{"compound": "cubic FePdRhGe", "space_group": "F-43m", "method": "LDA (VWN)", "average DOS within approximately ±0.2 eV of the Fermi level [states/eV per atom]": 1.150, "mean Fermi velocity ⟨vF⟩ [10⁵ m/s]": 2.321, "spin polarisation in the vicinity of the Fermi level [%]": -50.23, "largest atomic spin magnetic moment [μ_B]": 2.836}
{"compound": "cubic Ti2Rh6B", "space_group": "Fm-3m", "method": "vdW-DF3-opt1", "average DOS within approximately ±0.2 eV of the Fermi level [states/eV per atom]": 0.578}
{"compound": "rhombohedral Sc2N", "space_group": "R-3m", "method": "mBEEF", "average volume per atom [Å3/atom]": 16.0}
{"compound": "rhombohedral Ga2B5As2Sb5", "space_group": "R3m", "method": "r²SCAN", "lowest zone-center optical phonon frequency (negative if imaginary) [cm-1]": 36.55}